## trigonal TiSe2(0001)/hexagonal TaSi2(0001)
r2SCAN+rVV10 results
work of separation: 1.10 J/m²
shortest distance across: 2.58 Å
contact potential: 1.32 eV

## tetragonal Sn(100)/fluorite-type NiSi2(111)
r2SCAN+rVV10 results
work of separation: 1.37 J/m²
shortest distance across: 2.72 Å
contact potential: -0.46 eV

## P-3m1 BaMg2Bi2(0001) on P63mc CdSe(10-10)
r2SCAN+rVV10 with HSE06 band edges results
valence offset (film less substrate): 1.40 eV
conduction offset (film less substrate): 0.51 eV

## fcc Pd(100)/hexagonal PtSn(10-10)
r2SCAN+rVV10 results
work of separation: 3.00 J/m²
shortest distance across: 2.54 Å
contact potential: 0.65 eV

## amorphous Sc0.8Al0.2O1.5/GaN
dielectric-dependent PBE0 results
remark: a learned potential made the glass
calculated insulator gap: 6.037 eV

## Pbca HfO2(010) on R-3m CaCN2(01-12)
r2SCAN+rVV10 with HSE06 band edges results
valence offset (film less substrate): -1.32 eV
conduction offset (film less substrate): -0.16 eV

## tetragonal InGaSb2(100) [zincblende (110)]/cubic ScNiBi(110)
r2SCAN+rVV10 results
work of separation: 1.86 J/m²
shortest distance across: 2.52 Å
interface dipole: 0.16 eV

## Re2P on GaN(10-10)
r2SCAN meta-GGA results
interface energy: 1.94 J/m²

## TiGa3/O-terminated diamond(100) Schottky contact
r2SCAN with HSE06 band edges results
remark: this method failed its lab check
electron barrier: 2.79 eV
hole barrier: 2.51 eV

## hexagonal TaB2(10-11)/perovskite SrBiO3(10-1)
r2SCAN+rVV10 results
remark: this method failed a lab check: work of separation
work of separation: 2.90 J/m²

## rhombohedral InSe(0001)/trigonal CaZn2P2(0001)
r2SCAN+rVV10 results
work of separation: 0.45 J/m²
shortest distance across: 2.77 Å
interface dipole: -0.58 eV

## tetragonal TiH2(101)/hexagonal PtSb(10-10)
r2SCAN+rVV10 results
work of separation: 1.04 J/m²
shortest distance across: 2.38 Å
contact potential: -0.48 eV

## GaAsSb (81.25% Sb)–InAsSb (18.75% Sb) heterointerface, (001) orientation, at the in-plane lattice constant of InAs
HSE06 + spin-orbit coupling results
electron barrier from the first layer into the second: -0.609 eV
hole barrier from the first layer into the second: 0.299 eV
calculated first layer's gap: 0.422 eV
calculated second layer's gap: 0.112 eV

## cubic Cu3Au(100)/cubic Si(100)
r2SCAN+rVV10 results
shortest distance across: 2.33 Å
interface dipole: -0.48 eV

## cubic GaN(110)/cubic AlP(110) junction
r2SCAN+rVV10 with HSE06 band edges results
valence offset (film less substrate): -0.69 eV
conduction offset (film less substrate): 0.05 eV

## tetragonal ThOTe(001)/tetragonal ZnP2(001)
r2SCAN+rVV10 results
work of separation: 0.28 J/m²
shortest distance across: 3.28 Å
interface dipole: -0.15 eV